First-principles data

## isolated slab with 6 metal-atom layers built from bulk P21/c Hf0.5Zr0.5O2 in the (010) orientation, Hf and Zr ordered on alternate planes, bare 2×1 slab
r2SCAN+rVV10 results
remark: the same calculation in HSE06 missed its lab check; the k-mesh can miss a band edge
mean bulk-based ionization potential (IP) of the top and bottom surfaces: 8.17 eV

## a free-standing (010) film of 6 cation layers cut from polar orthorhombic (Pca21) HfO2, polar axis c, with 1 HCl taken up on each face per 26 Å² cell
r2SCAN+rVV10 results
remark: not checked against measurements; sensitive to the arrangement of H; the k-mesh can miss a band edge
average ionization potential of the two surfaces: 8.18 eV
average electron affinity (EA) of the top and bottom surfaces: 3.63 eV
theoretical energy band gap (counting any surface states): 4.55 eV

## polar o-phase (Pca21) ZrO2 (011) film with 8 layers of metal ions and vacuum on both sides, [001] polar axis, fluorine replacing oxygen 2 for 1, 1 O replaced per 38 Å² on each face, face polarity from the unrelaxed cut
one-shot HSE06 on r2SCAN+rVV10 orbitals and geometries results
remark: not checked against measurements; the film left that phase as it relaxed, and what it became depends on the search; the k-mesh can miss a band edge
ionization potential (IP) on the positive-polarization side: 8.54 eV
ionisation energy at the polarisation's negative face: 8.65 eV
χ (P⁺ surface): 3.06 eV
electron affinity χ of the negatively poled surface: 3.16 eV
theoretical energy band gap (counting any surface states): 5.49 eV

## a free-standing (100) film of 12 cation layers cut from anatase (I41/amd) TiO2, bare
one-shot HSE06 on r2SCAN+rVV10 orbitals and geometries results
remark: this method missed its lab check; the k-mesh can miss a band edge
depth of the bulk valence band maximum below the higher of the two surface vacuum levels: 8.12 eV
bulk-referenced IP of the surface with the lower vacuum energy: 8.09 eV

## (001)-oriented freestanding β-Ga2O3 (C2/m) film 3 cation layers thick, indexed with a = 12.2 Å, b = 3.0 Å, c = 5.8 Å, no adsorbates
r2SCAN+rVV10 results
remark: the same calculation in HSE06 missed its lab check; it may have no barrier to the lower form; only metastable; the k-mesh can miss a band edge
depth of the bulk valence band maximum below the higher of the two surface vacuum levels: 8.31 eV
bulk-referenced IP of the surface with the lower vacuum energy: 8.20 eV

## polar o-phase (Pca21) Hf0.5Zr0.5O2 (001) film with 6 layers of metal ions and vacuum on both sides, polar axis c, Hf and Zr in alternate planes, 1×2 cell, with 2 × (OH⁻ added on the positive face and H⁺ added on the negative face), doped with 1 La for Hf and 1 interstitial H per 53 Å² cell, dopants in the outermost cation layer at the polarization's positive face
r2SCAN+rVV10 results
remark: not checked against measurements; sensitive to the arrangement of H; the k-mesh can miss a band edge
ionization potential (IP) on the positive-polarization side: 6.15 eV
ionisation energy at the polarisation's negative face: 5.73 eV
χ (P⁺ surface): 2.11 eV
electron affinity χ of the negatively poled surface: 1.68 eV
theoretical energy band gap (counting any surface states): 4.05 eV